Simulation summary

* rhombohedral Bi₂MnAlO₆ (space group R3, #146): AM05 (remark: doubtful: it includes the strain energy of another functional's geometry) energy of mixing from BiAlO3 and BiMnO3 in the R3c structure 46.72 meV/atom